First-principles data

| Formula | Space group | Functional | Remark | Mixing energy relative to Fe2NiB2 and Fe2CoB2 in the Cmmm structure [meV/atom] |
|---|---|---|---|---|
| Fe4CoNiB4 | C2/m | hybrid DFT (HSE06) | doubtful: the cell and its end members may not have kept one structure | -20.87 |